- an O vacancy near the interface of HfO2/SiO2 on Si(001), 1.1 Å into the amorphous SiO2 from interface 1, the upper (001) face of Si against SiO2, total charge 0, reaction: Si-Si + HF → Si-F + H-Si: RPBE + transition-state theory with a kT/h prefactor (remark: one path at one site in one model; may include a change elsewhere in the stack; not checked against measurements) base-10 logarithm of the zero-point-corrected forward rate in s⁻¹ at 125 °C 0.3, base-10 logarithm of the zero-point-corrected forward rate in s⁻¹ at 400 °C 5.7, base-10 logarithm of the reverse rate constant (s⁻¹) including zero-point energy at 125 °C -20.6, base-10 logarithm of the reverse rate constant (s⁻¹) including zero-point energy at 400 °C -6.7
- an O vacancy near the interface of amorphous Al2O3 on amorphous SiO2, 6.1 Å into the amorphous SiO2 from interface 1, total charge 0, reaction: among the atoms of Si-Si + H2, a step that breaks H-H and forms Si-H and Si-H: r2SCAN+rVV10 + transition-state theory with a kT/h prefactor (remark: one path at one site in one model; a more direct path may be much lower; may include a change elsewhere in the stack; not checked against measurements) base-10 logarithm of the zero-point-corrected forward rate in s⁻¹ at 125 °C -0.6, base-10 logarithm of the zero-point-corrected forward rate in s⁻¹ at 400 °C 5.2, base-10 logarithm of the reverse rate constant (s⁻¹) including zero-point energy at 125 °C -35.5, base-10 logarithm of the reverse rate constant (s⁻¹) including zero-point energy at 400 °C -15.5
- dangling bond of N3≡Ga• type near the Al$_{0.25}$Ga$_{0.75}$N(0001)/Al$_{2}$O$_{3}$ interface, 0.9 Å into the Al0.25Ga0.75N from interface 1, the Ga face, (0001), of Al0.25Ga0.75N against Al2O3, total charge 0, reaction: Ga-H + H′2 → Ga-H′ + HH′: RPBE + transition-state theory with a kT/h prefactor (remark: one path at one site in one model; not checked against measurements) base-10 logarithm of the zero-point-corrected forward rate in s⁻¹ at 125 °C 0.0, base-10 logarithm of the zero-point-corrected forward rate in s⁻¹ at 400 °C 5.5, base-10 logarithm of the reverse rate constant (s⁻¹) including zero-point energy at 125 °C -5.3, base-10 logarithm of the reverse rate constant (s⁻¹) including zero-point energy at 400 °C 2.4
- an O vacancy near the interface of Si4O5N2 on Si(001), 0.3 Å into the amorphous Si4O5N2 from interface 1, total charge 0, reaction: Si-Si + HCl → Si-Cl + H-Si: r2SCAN + transition-state theory with a kT/h prefactor (remark: one path at one site in one model; not checked against measurements) base-10 logarithm of the zero-point-corrected forward rate in s⁻¹ at 125 °C -6.5, base-10 logarithm of the zero-point-corrected forward rate in s⁻¹ at 400 °C 1.7, base-10 logarithm of the reverse rate constant (s⁻¹) including zero-point energy at 125 °C -5.5, base-10 logarithm of the reverse rate constant (s⁻¹) including zero-point energy at 400 °C 2.3
- a-HfO$_{2}$/a-InGaZnO$_{4}$ interface with a nearby oxygen vacancy, 1.1 Å into the amorphous HfO2 from interface 1, total charge +1, reaction: H in the O vacancy → the vacancy + H on a nearby anion: r2SCAN + transition-state theory with a kT/h prefactor (remark: one path at one site in one model; may include a change elsewhere in the stack; not checked against measurements) base-10 logarithm of the zero-point-corrected forward rate in s⁻¹ at 125 °C -20.0, base-10 logarithm of the zero-point-corrected forward rate in s⁻¹ at 400 °C -6.3
- Si dangling-bond trap with three C back-bonds near the nitridated SiO$_{2}$/4H-SiC interface on the polar faces, 0.7 Å into the 4H-SiC from interface 1, the Si face, (0001), of 4H-SiC against nitrided SiO2, total charge 0, reaction: Si• + H2O → Si-OH + H: HISS + transition-state theory with a kT/h prefactor (remark: one path at one site in one model; the bonds that change differ from those named; not checked against measurements) base-10 logarithm of the zero-point-corrected forward rate in s⁻¹ at 125 °C 2.1, base-10 logarithm of the zero-point-corrected forward rate in s⁻¹ at 400 °C 6.8, base-10 logarithm of the reverse rate constant (s⁻¹) including zero-point energy at 125 °C -1.4, base-10 logarithm of the reverse rate constant (s⁻¹) including zero-point energy at 400 °C 4.7
- normal In-O bond near the interface of a-HfO$_{2}$ on a-InGaZn$_{4}$O$_{7}$, 0.7 Å into the amorphous InGaZn4O7 from interface 2, total charge 0, reaction: among the atoms of In-O + HF, a step that breaks Ga-F, Zn-O, Zn-O, Zn-O, O-Hf, Hf-O, Hf-O and O-H and forms Zn-F, Zn-O, Zn-O, O-Hf, O-Hf, Hf-O, Hf-O and O-H: RPBE + transition-state theory with a kT/h prefactor (remark: one path at one site in one model; a more direct path may be much lower; an end point may not be fully relaxed; may include a change elsewhere in the stack; more than one step, with one saddle converged; not checked against measurements) base-10 logarithm of the zero-point-corrected forward rate in s⁻¹ at 125 °C -0.5, base-10 logarithm of the zero-point-corrected forward rate in s⁻¹ at 400 °C 5.2, base-10 logarithm of the reverse rate constant (s⁻¹) including zero-point energy at 125 °C 3.5, base-10 logarithm of the reverse rate constant (s⁻¹) including zero-point energy at 400 °C 7.6
- a-HfO$_{2}$/a-InGa$_{3}$Zn$_{2}$O$_{8}$ interface with a nearby oxygen vacancy, 0.1 Å into the amorphous HfO2 from interface 2, total charge +2, reaction: H in the O vacancy + H on a nearby anion → the vacancy + H2: HSE06 + transition-state theory with a kT/h prefactor (remark: one path at one site in one model; an end point may not be fully relaxed; the reactants have a lower arrangement; not checked against measurements) base-10 logarithm of the zero-point-corrected forward rate in s⁻¹ at 125 °C 8.1, base-10 logarithm of the zero-point-corrected forward rate in s⁻¹ at 400 °C 10.3
- S vacancy near the interface of amorphous SiO$_{2}$ on monolayer MoS$_{2}$, 1.5 Å into the monolayer MoS2 from interface 1, total charge 0, reaction: the S vacancy + H2 → 2 H on its cations: HISS + transition-state theory with a kT/h prefactor (remark: one path at one site in one model; a higher saddle may be missing; a lower spin state wasn't relaxed; not checked against measurements) base-10 logarithm of the zero-point-corrected forward rate in s⁻¹ at 125 °C 5.1, base-10 logarithm of the zero-point-corrected forward rate in s⁻¹ at 400 °C 8.6, base-10 logarithm of the reverse rate constant (s⁻¹) including zero-point energy at 125 °C 2.2, base-10 logarithm of the reverse rate constant (s⁻¹) including zero-point energy at 400 °C 6.8
- S vacancy in the interfacial region of the h-BN/ML-MoS$_{2}$ stack, 1.5 Å into the monolayer MoS2 from interface 1, total charge 0, reaction: the S vacancy + H2 → 2 H on its cations: r2SCAN+rVV10 + transition-state theory with a kT/h prefactor (remark: one path at one site in one model; may include a change elsewhere in the stack; a lower spin state wasn't relaxed; not checked against measurements) base-10 logarithm of the zero-point-corrected forward rate in s⁻¹ at 125 °C 8.0, base-10 logarithm of the zero-point-corrected forward rate in s⁻¹ at 400 °C 10.2, base-10 logarithm of the reverse rate constant (s⁻¹) including zero-point energy at 125 °C 1.0, base-10 logarithm of the reverse rate constant (s⁻¹) including zero-point energy at 400 °C 6.1
- regular O site near the interface between amorphous In$_{3}$GaZn$_{2}$O$_{8}$ and amorphous Al$_{2}$O$_{3}$ on top of it, 3.2 Å into the amorphous Al2O3 from interface 1, total charge +1, reaction: O-H → H on another O, sought towards the channel's middle: HSE06 + transition-state theory with a kT/h prefactor (remark: one path at one site in one model; an end point may not be fully relaxed; not checked against measurements) base-10 logarithm of the zero-point-corrected forward rate in s⁻¹ at 125 °C 10.1, base-10 logarithm of the zero-point-corrected forward rate in s⁻¹ at 400 °C 11.5
- O vacancy near the interface of SiO$_{2}$ on Si$_{0.75}$Ge$_{0.25}$(001) strained to Si, 0.9 Å into the Si0.75Ge0.25 from interface 1, total charge 0, reaction: Si-Si + H2O → Si-OH + H-Si: r2SCAN + transition-state theory with a kT/h prefactor (remark: one path at one site in one model; not checked against measurements) base-10 logarithm of the zero-point-corrected forward rate in s⁻¹ at 125 °C 2.3, base-10 logarithm of the zero-point-corrected forward rate in s⁻¹ at 400 °C 6.9, base-10 logarithm of the reverse rate constant (s⁻¹) including zero-point energy at 125 °C -7.4, base-10 logarithm of the reverse rate constant (s⁻¹) including zero-point energy at 400 °C 1.2
- normal Si-O bond near the interface of a-HfO$_{2}$ on a-SiO$_{2}$, 1.3 Å into the amorphous SiO2 from interface 1, total charge 0, reaction: Si-O + H2 → Si-H + H-O: RPBE + transition-state theory with a kT/h prefactor (remark: one path at one site in one model; not checked against measurements) base-10 logarithm of the zero-point-corrected forward rate in s⁻¹ at 125 °C -37.2, base-10 logarithm of the zero-point-corrected forward rate in s⁻¹ at 400 °C -16.5
- a regular Si-Si bond near the interface of SiO2 on Si(001), 0.2 Å into the amorphous SiO2 from interface 2, total charge +1, reaction: Si-H-Si → Si-Si + H on a nearby anion: r2SCAN + transition-state theory with a kT/h prefactor (remark: one path at one site in one model; not checked against measurements) base-10 logarithm of the zero-point-corrected forward rate in s⁻¹ at 125 °C -5.9, base-10 logarithm of the zero-point-corrected forward rate in s⁻¹ at 400 °C 2.0
- an O vacancy near the interface of Hf0.5Zr0.5O2/SiO2 on Si(001), 0.1 Å into the amorphous Hf0.5Zr0.5O2 from interface 2, the first interface of SiO2 with Hf0.5Zr0.5O2, total charge +1, reaction: H in the O vacancy → the vacancy + H on a nearby anion: r2SCAN + transition-state theory with a kT/h prefactor (remark: one path at one site in one model; not checked against measurements) base-10 logarithm of the zero-point-corrected forward rate in s⁻¹ at 125 °C -10.3, base-10 logarithm of the zero-point-corrected forward rate in s⁻¹ at 400 °C -0.6
- a-Al$_{2}$O$_{3}$/a-InGa$_{3}$Zn$_{2}$O$_{8}$ interface with a nearby oxygen vacancy, 4.9 Å into the amorphous InGa3Zn2O8 from interface 1, total charge +1, reaction: H in the O vacancy → the vacancy + H on a nearby anion: r2SCAN + transition-state theory with a kT/h prefactor (remark: one path at one site in one model; not checked against measurements) base-10 logarithm of the zero-point-corrected forward rate in s⁻¹ at 125 °C 4.5, base-10 logarithm of the zero-point-corrected forward rate in s⁻¹ at 400 °C 8.2, base-10 logarithm of the reverse rate constant (s⁻¹) including zero-point energy at 125 °C 6.4, base-10 logarithm of the reverse rate constant (s⁻¹) including zero-point energy at 400 °C 9.3
- Si dangling bond (back-bonded to two Ge and one O) near the HfO$_{2}$/SiO$_{2}$/Si$_{0.75}$Ge$_{0.25}$(001) interface with Si$_{0.75}$Ge$_{0.25}$ strained to Si, 0.4 Å into the Si0.75Ge0.25 from interface 4, the lower (001) face of Si0.75Ge0.25 against SiO2, total charge 0, reaction: Si• + HCl → Si-Cl + H: RPBE + transition-state theory with a kT/h prefactor (remark: one path at one site in one model; the released atom ends up bonded, not free; not checked against measurements) base-10 logarithm of the zero-point-corrected forward rate in s⁻¹ at 125 °C 5.3, base-10 logarithm of the zero-point-corrected forward rate in s⁻¹ at 400 °C 8.7
- •Al≡N3 center near the Si$_{3}$N$_{4}$ interface with polar Al$_{0.25}$Ga$_{0.75}$N surfaces, 0.7 Å into the Al0.25Ga0.75N from interface 1, the metal face, (0001), of Al0.25Ga0.75N against Si3N4, total charge 0, reaction: Al• + H2 → Al-H + H: RPBE + transition-state theory with a kT/h prefactor (remark: one path at one site in one model; the H2 is bound to the site; the released atom ends up bonded, not free; not checked against measurements) base-10 logarithm of the zero-point-corrected forward rate in s⁻¹ at 125 °C 6.2, base-10 logarithm of the zero-point-corrected forward rate in s⁻¹ at 400 °C 9.2, base-10 logarithm of the reverse rate constant (s⁻¹) including zero-point energy at 125 °C -0.6, base-10 logarithm of the reverse rate constant (s⁻¹) including zero-point energy at 400 °C 5.2
- silicon dangling bond with two Si neighbors and one O neighbor, near the interface between Si(001) and Al$_{2}$O$_{3}$, 0.6 Å into the Si from interface 1, the upper (001) face of Si against Al2O3, total charge +1, reaction: Si-H + H in a bond of the channel → bare Si + H2: HSE06 + transition-state theory with a kT/h prefactor (remark: one path at one site in one model; an end point may not be fully relaxed; more than one step, with one saddle converged; this method missed its lab check) base-10 logarithm of the zero-point-corrected forward rate in s⁻¹ at 125 °C 2.5, base-10 logarithm of the zero-point-corrected forward rate in s⁻¹ at 400 °C 7.0
- O vacancy near the interface of SiO$_{2}$ on the polar faces of Al$_{0.25}$Ga$_{0.75}$N, 1.0 Å into the amorphous SiO2 from interface 1, the metal face, (0001), of Al0.25Ga0.75N against SiO2, total charge +1, reaction: H in the O vacancy → the vacancy + H on a nearby anion: HSE06 + transition-state theory with a kT/h prefactor (remark: one path at one site in one model; not checked against measurements) base-10 logarithm of the zero-point-corrected forward rate in s⁻¹ at 125 °C -10.1, base-10 logarithm of the zero-point-corrected forward rate in s⁻¹ at 400 °C -0.5
- a-Al$_{2}$O$_{3}$/a-InGaZnO$_{4}$ interface with a nearby oxygen vacancy, 0.4 Å into the amorphous Al2O3 from interface 2, total charge +1, reaction: H in the O vacancy → the vacancy + H on a nearby anion: r2SCAN + transition-state theory with a kT/h prefactor (remark: one path at one site in one model; not checked against measurements) base-10 logarithm of the zero-point-corrected forward rate in s⁻¹ at 125 °C -6.1, base-10 logarithm of the zero-point-corrected forward rate in s⁻¹ at 400 °C 1.9
- an O vacancy near the interface of orthorhombic Hf0.5Zr0.5O2(100) on amorphous SiO2, 5.0 Å into the amorphous SiO2 from interface 1, total charge +1, reaction: Si-H-Si → Si-Si + H on a nearby anion: r2SCAN + transition-state theory with a kT/h prefactor (remark: one path at one site in one model; not checked against measurements) base-10 logarithm of the zero-point-corrected forward rate in s⁻¹ at 125 °C -5.7, base-10 logarithm of the zero-point-corrected forward rate in s⁻¹ at 400 °C 2.1
- Si3≡C• dangling bond near the Al$_{2}$O$_{3}$/4H-SiC(0001) interface, 0.9 Å into the 4H-SiC from interface 2, the C face, (000-1), of 4H-SiC against Al2O3, total charge +1, reaction: among the atoms of C-H + H in a bond of the channel, a step that breaks C-Si, C-H and Al-H and forms C-H and C-Al: HSE06 + transition-state theory with a kT/h prefactor (remark: one path at one site in one model; a more direct path may be much lower; the reactants have a lower arrangement; this method missed its lab check) base-10 logarithm of the zero-point-corrected forward rate in s⁻¹ at 125 °C -5.8, base-10 logarithm of the zero-point-corrected forward rate in s⁻¹ at 400 °C 2.1
- near-interface N-Ga3 dangling bond for Al$_{2}$O$_{3}$ on GaN(0001), 1.1 Å into the GaN from interface 2, the N face, (000-1), of GaN against Al2O3, total charge 0, reaction: among the atoms of N• + H2, a step that breaks N-H and forms N-H: r2SCAN + transition-state theory with a kT/h prefactor (remark: one path at one site in one model; a more direct path may be much lower; not checked against measurements) base-10 logarithm of the zero-point-corrected forward rate in s⁻¹ at 125 °C 6.1, base-10 logarithm of the zero-point-corrected forward rate in s⁻¹ at 400 °C 9.1, base-10 logarithm of the reverse rate constant (s⁻¹) including zero-point energy at 125 °C 6.1, base-10 logarithm of the reverse rate constant (s⁻¹) including zero-point energy at 400 °C 9.1
- a regular Al-O bond near the interface of Al2O3 on As-terminated In0.5Ga0.5As(001), 1.0 Å into the amorphous Al2O3 from interface 1, the upper As-terminated (001) face of In0.5Ga0.5As against Al2O3, total charge 0, reaction: Al-O + HF → Al-F + H-O: HSE06 + transition-state theory with a kT/h prefactor (remark: one path at one site in one model; the bonds that change differ from those named; not checked against measurements) base-10 logarithm of the zero-point-corrected forward rate in s⁻¹ at 125 °C -0.4, base-10 logarithm of the zero-point-corrected forward rate in s⁻¹ at 400 °C 5.3, base-10 logarithm of the reverse rate constant (s⁻¹) including zero-point energy at 125 °C 4.2, base-10 logarithm of the reverse rate constant (s⁻¹) including zero-point energy at 400 °C 8.0
- an O vacancy near the interface of amorphous HfO2 on amorphous In2O3, 0.3 Å into the amorphous In2O3 from interface 2, total charge +1, reaction: H in the O vacancy → the vacancy + H on a nearby anion: r2SCAN + transition-state theory with a kT/h prefactor (remark: one path at one site in one model; not checked against measurements) base-10 logarithm of the zero-point-corrected forward rate in s⁻¹ at 125 °C -3.0, base-10 logarithm of the zero-point-corrected forward rate in s⁻¹ at 400 °C 3.7
- near-interface N dangling bond back-bonded to two Si for Si$_{3}$N$_{4}$ on Si(001), 0.1 Å into the amorphous Si3N4 from interface 1, total charge +1, reaction: N-H → bare N + H in a nearby bond: r2SCAN + transition-state theory with a kT/h prefactor (remark: one path at one site in one model; a carrier stays in the bands, so the reacting atoms have another charge; not checked against measurements) base-10 logarithm of the zero-point-corrected forward rate in s⁻¹ at 125 °C -14.8, base-10 logarithm of the zero-point-corrected forward rate in s⁻¹ at 400 °C -3.3, base-10 logarithm of the reverse rate constant (s⁻¹) including zero-point energy at 125 °C 4.7, base-10 logarithm of the reverse rate constant (s⁻¹) including zero-point energy at 400 °C 8.3
- a-HfO$_{2}$/a-In$_{3}$GaZn$_{2}$O$_{8}$ interface with a nearby oxygen vacancy, 6.3 Å into the amorphous In3GaZn2O8 from interface 2, total charge 0, reaction: the O vacancy + H2 → 2 H on its cations: RPBE + transition-state theory with a kT/h prefactor (remark: one path at one site in one model; may include a change elsewhere in the stack; not checked against measurements) base-10 logarithm of the zero-point-corrected forward rate in s⁻¹ at 125 °C 4.5, base-10 logarithm of the zero-point-corrected forward rate in s⁻¹ at 400 °C 8.2, base-10 logarithm of the reverse rate constant (s⁻¹) including zero-point energy at 125 °C 2.9, base-10 logarithm of the reverse rate constant (s⁻¹) including zero-point energy at 400 °C 7.2
- V_O near the amorphous-Al$_{2}$O$_{3}$/ZnO(11$\bar{2}$0) interface, 0.5 Å into the ZnO from interface 1, total charge +1, reaction: H in the O vacancy → the vacancy + H on a nearby anion: HISS + transition-state theory with a kT/h prefactor (remark: one path at one site in one model; not checked against measurements) base-10 logarithm of the zero-point-corrected forward rate in s⁻¹ at 125 °C -12.2, base-10 logarithm of the zero-point-corrected forward rate in s⁻¹ at 400 °C -1.7, base-10 logarithm of the reverse rate constant (s⁻¹) including zero-point energy at 125 °C 4.9, base-10 logarithm of the reverse rate constant (s⁻¹) including zero-point energy at 400 °C 8.4
- SiO$_{2}$ on Si$_{0.5}$Ge$_{0.5}$(001) strained to the silicon lattice, Si dangling bond (backed by two Si and one Ge, a model of the Pb1 centre) near the interface, 1.0 Å into the Si0.5Ge0.5 from interface 1, total charge 0, reaction: Si-H → bare Si + H in a nearby bond: HISS + transition-state theory with a kT/h prefactor (remark: one path at one site in one model; the same calculation in HSE06 missed its lab check) base-10 logarithm of the zero-point-corrected forward rate in s⁻¹ at 125 °C -23.2, base-10 logarithm of the zero-point-corrected forward rate in s⁻¹ at 400 °C -8.2, base-10 logarithm of the reverse rate constant (s⁻¹) including zero-point energy at 125 °C 4.0, base-10 logarithm of the reverse rate constant (s⁻¹) including zero-point energy at 400 °C 7.9
- N3≡Si• dangling bond near the Si$_{3}$N$_{4}$/GaN polar-face interfaces, 1.0 Å into the amorphous Si3N4 from interface 2, the N face, (000-1), of GaN against Si3N4, total charge 0, reaction: Si• + H2O → Si-OH + H: r2SCAN + transition-state theory with a kT/h prefactor (remark: one path at one site in one model; the released atom ends up bonded, not free; not checked against measurements) base-10 logarithm of the zero-point-corrected forward rate in s⁻¹ at 125 °C 10.9, base-10 logarithm of the zero-point-corrected forward rate in s⁻¹ at 400 °C 11.9
- vacant O site near the junction of GeO$_{2}$ with the (001) surface of Ge, 0.6 Å into the amorphous GeO2 from interface 1, total charge 0, reaction: Ge-Ge + HF → Ge-F + H-Ge: HSE06 + transition-state theory with a kT/h prefactor (remark: one path at one site in one model; the bonds that change differ from those named; may include a change elsewhere in the stack; not checked against measurements) base-10 logarithm of the zero-point-corrected forward rate in s⁻¹ at 125 °C 0.8, base-10 logarithm of the zero-point-corrected forward rate in s⁻¹ at 400 °C 6.0